First-principles data

According to HSE06 ΔSCF on r2SCAN+rVV10 geometries, an N atom (bonded to 2 C and Si) of intact adsorbed SiH(NMe2)3 on fluorinated m-HfO₂(1̄11) slab with 18.3 F atoms per nm² of surface (surface coverage 0.76 nm⁻²) (remark: its lab check passed, but had no case like this; the surface is metastable, as it has a lower form; a bond of the surface opens) has a N 1s BE (vs. E_vac of the adsorbate-free surface, one-point calibration to experiment) of 406.76 eV. At the HSE06 ΔSCF on r2SCAN+rVV10 geometries level, an N atom (bonded to 3 H, and to Si of the surface; donating an H bond to N) of intact adsorbed NH3 on non-crystalline Si₃N₄ with 4.3 F and 4.3 NH terminations per nm² (surface coverage 0.86 nm⁻²) (remark: its lab check passed, but had no case like this; one small patch, and a learned potential made the glass; the surface is metastable, as it has a lower form) shows a N 1s BE (vs. E_vac of the adsorbate-free surface, one-point calibration to experiment) of 406.27 eV and a ΔBE(N 1s) vs. the substrate peak of 3.36 eV.